Calculated properties

amorphous Al2O3 with 7.2 OH per nm², reaction [C2H3O2]* + MoOCl4 → Cl* + [C2H3O2]MoOCl3* at a full inhibitor layer of acetic acid (bound by AcOH + OH* → C2H3O2* + H2O; 5.4 per nm²), 1.11 nm² cell | rev-vdW-DF2//r2SCAN+rVV10 (remark: not checked against measurements; an unconfirmed saddle; one patch of a glass that a learned potential made; other bonds change too; the reference layer relaxed to a lower form; the slab has a lower form) | transition-state energy (relative to the separated reactants): 1.31 eV | activation barrier (from the adsorbed state): 2.00 eV
Cu2O(100) with 5.6 bridging OH per nm² (a model of copper's native oxide), reaction Mo(C6H6)2 → C12H11Mo* + H* (by C-H scission), 1.43 nm² cell | optB88-vdW//r2SCAN+rVV10 (remark: r2SCAN+rVV10 missed its lab check on barriers; a lower path may exist; a structure isn't fully relaxed) | transition-state energy (relative to the separated reactants): 0.71 eV